Computed values

- calcium cyanate in R3c: r2SCAN meta-GGA energy offset between the first and second valence bands 0.00 eV
- C16H26Co2O4P2 in P-1: r2SCAN+rVV10 energy offset between the first and second valence bands 0.39 eV
- Hg<sub>2</sub>ZnTe<sub>3</sub> in Cc: r2SCAN+rVV10 energy offset between the first and second valence bands 0.00 eV
- RbAgBiF5 in C2/c: r2SCAN meta-GGA energy offset between the first and second valence bands 0.20 eV
- BaSrSi<sub>4</sub>O<sub>4</sub>N<sub>4</sub> in P1: r2SCAN meta-GGA energy offset between the first and second valence bands 0.30 eV
- Na<sub>2</sub>UTeO<sub>7</sub> in Ama2: r2SCAN meta-GGA energy offset between the first and second valence bands 0.00 eV
- LaWN3 in Ama2: r2SCAN meta-GGA energy offset between the first and second valence bands 0.17 eV
- Cs<sub>2</sub>AgVS<sub>4</sub> in Fddd: r2SCAN+rVV10 energy offset between the first and second valence bands 0.00 eV
- Na<sub>2</sub>SrAl<sub>4</sub>Si<sub>4</sub>O<sub>16</sub> in Iba2: r2SCAN meta-GGA energy offset between the first and second valence bands 0.00 eV
- trigonal V2HoK2RbO8 in P-3m1, #164: r2SCAN meta-GGA energy offset between the first and second valence bands 0.00 eV
- Tl2HfW3O12 in R-3m: r2SCAN meta-GGA energy offset between the first and second valence bands 0.00 eV
- K<sub>5</sub>SnBi<sub>3</sub> in P2<sub>1</sub>/c: r2SCAN+rVV10 energy offset between the first and second valence bands 0.00 eV
- C<sub>22</sub>H<sub>40</sub>N<sub>4</sub> in P-1: r2SCAN+rVV10 energy offset between the first and second valence bands 0.27 eV
- Ra<sub>3</sub>P<sub>6</sub>O<sub>6</sub>N<sub>8</sub> in P-3: r2SCAN meta-GGA energy offset between the first and second valence bands 0.78 eV
- LaY<sub>3</sub>N<sub>4</sub> in P2/c: r2SCAN meta-GGA energy offset between the first and second valence bands 0.00 eV
- C<sub>19</sub>H<sub>10</sub>O<sub>3</sub> in P-1: r2SCAN+rVV10 energy offset between the first and second valence bands 0.28 eV
- CsSi<sub>3</sub>As<sub>3</sub> in Pbam: r2SCAN+rVV10 energy offset between the first and second valence bands 0.00 eV
- Na2TiO3 in C2/c: r2SCAN meta-GGA energy offset between the first and second valence bands 0.00 eV
- BaAgTaS<sub>4</sub> in P2<sub>1</sub>/m: r2SCAN+rVV10 energy offset between the first and second valence bands 0.00 eV
- C12H13N3O6 in P21: r2SCAN+rVV10 energy offset between the first and second valence bands 0.00 eV
- Ag<sub>3</sub>AlS<sub>3</sub> in P2<sub>1</sub>/c: r2SCAN meta-GGA energy offset between the first and second valence bands 0.20 eV
- La<sub>5</sub>Ge<sub>3</sub>N<sub>9</sub> in Aea2: r2SCAN meta-GGA energy offset between the first and second valence bands 0.00 eV
- KTlTeO<sub>3</sub> in P-3: r2SCAN meta-GGA energy offset between the first and second valence bands 0.46 eV
- Na2Li2CeO4 in C2/m: r2SCAN meta-GGA energy offset between the first and second valence bands 0.27 eV
- Fr<sub>2</sub>Pd<sub>3</sub>Te<sub>4</sub> in Fmmm: r2SCAN+rVV10 energy offset between the first and second valence bands 0.44 eV
- ZnGa<sub>3</sub>ON<sub>3</sub> in P1: r2SCAN meta-GGA energy offset between the first and second valence bands 0.33 eV
- AgCuZrS<sub>3</sub> in Cmcm: r2SCAN meta-GGA energy offset between the first and second valence bands 0.17 eV
- LaScO<sub>2</sub>S in P4mm: r2SCAN meta-GGA energy offset between the first and second valence bands 0.00 eV
- β-gallium dibromide: r2SCAN+rVV10 energy offset between the first and second valence bands 0.10 eV
- CsYTe<sub>3</sub>O<sub>8</sub> in R-3: r2SCAN meta-GGA energy offset between the first and second valence bands 0.02 eV
- BaBeCl4 in Pnna: r2SCAN+rVV10 energy offset between the first and second valence bands 0.00 eV
- SiAs4Te7 in P-3m1: r2SCAN+rVV10 energy offset between the first and second valence bands 0.36 eV